Computed values

PET-OMat-S (machine-learned potential) gives RhPt4Pd7 in P-3m1, #164 a G_VRH of 51.68 GPa, an E_Hill of 142.6 GPa, a single-crystal elastic constant C11 of 298.5 GPa, a single-crystal elastic constant C12 of 158.9 GPa, a single-crystal elastic constant C13 of 143.2 GPa and a single-crystal elastic constant C33 of 290.4 GPa.
optB86b-vdW gives Au_Al in Ta4AlC3 MAX phase (25% Au) a density of states N(E) averaged over approximately EF ± 0.4 eV of 0.320 states/eV per atom.
DFT (PBEsol) predicts that Pb5HgSe6 in C2/m (remark: doubtful: the gap is so narrow that the bands may be crossed or inverted) has a calculated electronic band gap of 0.03 eV.
mTASK predicts that Pt_Au in Ca4AuAg2In in R-3m, #166 (1 in 4) has a density of states N(E) averaged over approximately EF ± 0.4 eV of 0.431 states/eV per atom.
v2-sregTM predicts that a (100) slab of TaRuCo2 in I4/mmm, #139 (7.4 Å film) has a density of states N(E) averaged over approximately EF ± 0.2 eV of 1.164 states/eV per atom.
HSE06 hybrid DFT gives Rh_Co (11-fold site) in CaCo6As4 in P-6m2, #187 (1 in 18) (remark: doubtful: the cell isn't fully relaxed) a substitution energy E_sub of -1.41 eV.
revTPSS predicts that Al_Ge in IrNiGe2Si2 in R-3m, #166 (1 in 8) has a density of states N(E) averaged over approximately EF ± 0.4 eV of 0.300 states/eV per atom.
DFT-LDA predicts that a neutral Se vacancy in CdZn3S3Se in Pma2 (32-atom cell, from the pure elements) (remark: doubtful: it includes the strain energy of another functional's geometry) has a defect formation energy of 3.58 eV.
r²SCAN+rVV10 predicts that a (100) slab of WCo2Pt in I-4m2, #119 (3.7 Å film) has a density of states N(E) averaged over approximately EF ± 0.2 eV of 0.569 states/eV per atom, a spin polarization around the Fermi energy of 22.77 % and a maximum site-projected spin moment of 1.942 μ_B.
DFT (PBEsol) gives Fe_Pt in L12 TiPt3 in Pm-3m, #221 (1 in 24) a density of states N(E) averaged over approximately EF ± 0.4 eV of 0.567 states/eV per atom, a spin polarization around the Fermi energy of -17.79 % and a maximum site-projected spin moment of 1.593 μ_B.
vdW-DF-C09 predicts that Rh substituting for Sr in tetragonal SrHfO3 in I4/mcm (1 in 6) has a net spin magnetization integrated over the cell of 3 μ_B and a maximum site-projected spin moment of 2.234 μ_B.
HSE06 hybrid DFT gives a (100) slab of RhAgTe4 in P2/m, #10 (20.5 Å film) (remark: doubtful) a work function of 5.25 eV.
DFT-LDA predicts that the (001) surface of RuGeSi in P4/nmm (5.4 Å film) has a density of states N(E) averaged over approximately EF ± 0.2 eV of 0.512 states/eV per atom.
HSE06 hybrid DFT gives Mn_Ag in AgInSe2 (silver indium selenide) in R-3m, #166 (14.3% Mn) (remark: doubtful: the moment doesn't fit the electron count, so bands are partly filled on this k-mesh) a calculated occupied-unoccupied gap of 0.000 eV, a net spin magnetization integrated over the cell of 5 μ_B and a maximum site-projected spin moment of 4.665 μ_B.
DFT-LDA predicts that P_S in NaCNS in Pnma, #62 (1 in 8) has a net spin magnetization integrated over the cell of 1 μ_B and a maximum site-projected spin moment of 0.629 μ_B.
rev-vdW-DF2 gives a (101) slab of Sc4Zn in I4/mmm, #139 (6.4 Å film) (remark: doubtful: it includes the strain energy of another functional's geometry) a specific surface energy of 1.45 J m-2.
sX-LDA predicts that a (110) slab of Al2SbBi in I-42d, #122 (17.7 Å film) has a calculated electronic band gap of 0.77 eV.
HSE06 hybrid DFT predicts that As_Ga in chalcopyrite copper gallium telluride (1 in 8) (remark: doubtful: it includes the strain energy of another functional's geometry) has a substitution energy E_sub of 2.11 eV.
HISS gives As_Ti (11-fold site) in omega-titanium (1 in 36) a density of states N(E) averaged over approximately EF ± 0.4 eV of 0.561 states/eV per atom.
MACE-MPA-0 (machine-learned potential) predicts that Ge_Ag (q = 0) (site 2 of 2) in Pd12Ag3Ge in P4/mmm, #123 (32-atom cell, from the pure elements) has a defect formation energy of -1.77 eV.
r²SCAN+rVV10 predicts that Ta2WMoSe8 in P1 has a length of lattice vector a of 3.380 Å, a b-axis lattice constant of 5.869 Å and a lattice parameter c of 13.38 Å.
HSE06 hybrid DFT gives a (101) slab of Nb2Cu in I4/mcm, #140 (5.7 Å film) a density of states N(E) averaged over approximately EF ± 0.2 eV of 0.752 states/eV per atom.
MACE-MPA-0+D3(BJ) (machine-learned potential) predicts that a neutral Ga interstitial in GaAlSb2 in C222 (24-atom cell, from the pure elements) has a defect formation energy of 1.14 eV.
OFR2 predicts that Sr_Ta (q = 0) in SrTaIr in P4/nmm, #129 (24-atom cell) has a density of states N(E) averaged over approximately EF ± 0.4 eV of 0.802 states/eV per atom.
GW (G0W0 from r²SCAN) predicts that Pb_Li in trirutile lithium hexafluorogermanate (1 in 8) has a calculated occupied-unoccupied gap of 4.084 eV.
r2SCAN meta-GGA predicts that PdAu2In in I-4m2, #119 has a density of states N(E) averaged over approximately EF ± 0.4 eV of 0.336 states/eV per atom.
BEEF-vdW predicts that the (100) surface of MnFe3 in I4/mmm (6.9 Å film) (remark: doubtful) has a work function of 4.78 eV.
vdW-DF3-opt1 predicts that a sheet of Sc2CF2 in R-3m (3 layers) has an electron affinity χ of 4.27 eV.
HSE06 hybrid DFT predicts that a (110) slab of BaSr4Zn in P4/mmm, #123 (8.5 Å film) (remark: doubtful: it includes the strain energy of another functional's geometry) has a specific surface energy of 0.34 J m-2.
DFT (PBEsol) gives a (11-20) slab of SrNiCu2 in R-3m, #166 (6.2 Å film) a density of states N(E) averaged over approximately EF ± 0.2 eV of 0.663 states/eV per atom.
r2SCAN meta-GGA gives Al_Ti (q = 0) in Hf2Ti2Al3 in Cmmm, #65 (28-atom cell) a density of states N(E) averaged over approximately EF ± 0.4 eV of 0.579 states/eV per atom.
r²SCAN+SOC gives Mo5Ge3 in C2/c, #15 a density of states N(E) averaged over approximately EF ± 0.4 eV of 0.648 states/eV per atom.